crystal & system & theory & remark & highest thermodynamically stable charge state [e] & lowest stable net charge [e] \\
\hline
ZB indium(III) arsenide & substitutional hafnium impurity at the indium site & DD-RSH-CAM & a further charge may be stable; this method missed its lab check & 1 & 0.00 \\